DFT results

Compound	Symmetry	Method	Result	measured
CsCrP₂Se₄S₃	C2	r²SCAN+rVV10 shifted to the HSE06 gap	index of refraction at 589 nm for light polarized perpendicular to the ab-plane 2.46; refractive index along the b axis at 589 nm 2.60; refractive index n along [100] at λ = 589 nm 2.74	-
CuMn₂Fe₃(PO₄)₆	P1	r²SCAN+U shifted to the HSE06 gap	principal refractive index at 589 nm (axis inclined 59° to c) 2.27; principal refractive index at 589 nm (axis inclined 33° to c) 2.47; 589 nm refractive index along an indicatrix axis inclined at 14° to b 2.68	-
AgTaF₆	P4₂/mcm	r²SCAN shifted to the HSE06 gap	index of refraction at 589 nm for light polarized perpendicular to the c-axis 1.59; nc(589 nm) 1.58	-
Ca₆Se₅	C2/m	r²SCAN+rVV10 shifted to the HSE06 gap	n (λ = 589 nm, E at 36° to a) 2.05; principal refractive index at 589 nm (axis inclined 16° to c) 2.49; refractive index along the b axis at 589 nm 2.56	-
Mg₂GaSbO₆	R3	r²SCAN shifted to the HSE06 gap	index of refraction at 589 nm for light polarized perpendicular to the c-axis 1.89; nc(589 nm) 1.88	-
Ba₂Zn(BO₃)₂	C2/m	r²SCAN shifted to the HSE06 gap	RI at 589 nm (close to the ab-plane normal) 1.77; n (λ = 589 nm, E at 8° to a) 1.85; refractive index along the b axis at 589 nm 1.85	-
C₅H₁₀Cl₂O₂	Cc	r²SCAN+rVV10 shifted to the HSE06 gap	n (λ = 589 nm, E at 40° to a) 1.59; refractive index along the b axis at 589 nm 1.62; principal refractive index at 589 nm (axis inclined 48° to c) 1.66	-
Na(H3PO4)(HSO4)	P21	r²SCAN+rVV10 shifted to the HSE06 gap	principal refractive index at 589 nm (axis inclined 34° to c) 1.51; refractive index along the b axis at 589 nm 1.54; n (λ = 589 nm, E at 28° to a) 1.56	-
ThUO₄	R3̄m	r²SCAN+U shifted to the HSE06 gap	index of refraction at 589 nm for light polarized perpendicular to the c-axis 2.21; nc(589 nm) 2.16	-
Sr5Ca3Mn7TiO24	Cm	r²SCAN+U shifted to the HSE06 gap	refractive index along the b axis at 589 nm 2.88; refractive index nearly perpendicular to (100) at a wavelength of 589 nm 2.91; principal refractive index at 589 nm (axis inclined 5° to c) 2.92	-
Na₃Sc₃TeS₈	R3̄m	r²SCAN shifted to the HSE06 gap	index of refraction at 589 nm for light polarized perpendicular to the c-axis 3.24; nc(589 nm) 2.57	-
Ca₂(CN₂)F₂	P3̄m1	r²SCAN shifted to the HSE06 gap	index of refraction at 589 nm for light polarized perpendicular to the c-axis 1.57; nc(589 nm) 1.94	-
AgPdCrO₄	Imma	r²SCAN+U shifted to the HSE06 gap	refractive index n along [100] at λ = 589 nm 4.07; refractive index along the b axis at 589 nm 3.61; nc(589 nm) 4.04	-
NpNBr	R3̄m	r²SCAN+rVV10 shifted to the HSE06 gap	index of refraction at 589 nm for light polarized perpendicular to the c-axis 3.11; nc(589 nm) 2.75	-
GeS	P2₁2₁2₁	r²SCAN shifted to the HSE06 gap	refractive index n along [100] at λ = 589 nm 3.41; refractive index along the b axis at 589 nm 3.50; nc(589 nm) 3.54	GeS (Pnma): refractive index 3.48 (at 589 nm), refractive index 3.267 (at 589 nm)
Cs₂PbBr₃Cl	Immm	r²SCAN+rVV10 shifted to the HSE06 gap	refractive index n along [100] at λ = 589 nm 1.91; refractive index along the b axis at 589 nm 2.05; nc(589 nm) 1.91	-